First-principles data

a-SiO2 surface with OH coverage of 4.1 nm⁻², etch step (*O)2SiF2 + H2O(g) + H2O(g) → (*O)SiF2(OH) + *OH + H2O(g) (H2O breaking the Si-O back bond, with a second H2O as the proton's relay; once the site has reacted with 1 HF), Si site, starting coordination 2 F (1.57, 1.58 Å) + 2 O (1.60, 1.61 Å), rupture of the 1.61 Å bond, lateral cell area 1.45 nm² / RPBE//r2SCAN+rVV10 (remark: r2SCAN+rVV10 missed its lab check on barriers; one patch of a glass that a learned potential made; one site of one small amorphous model; the surface is metastable, as it has a lower form) / activation energy from the adsorbed state 1.34 eV / energy of the transition state with respect to the infinitely separated reactants 0.62 eV / overall activation energy (maximum energy rise from any state to any later state, desorption included) 1.34 eV
Si(001)-(2×1):H surface with SB steps of the nonrebonded type, bare only at the reaction site, reaction PH2* + H* → PH* + H2(g) (elimination from an adsorbed fragment; the group's H leaves with the other site's H, and its P atom bonds to that site) at two neighbouring atoms of a step's edge (Si-PH2 and Si-H), 4.73 nm² simulation cell / r2SCAN+rVV10 (remark: not checked against measurements) / barrier height 2.28 eV / reverse barrier from the adsorbed products 1.13 eV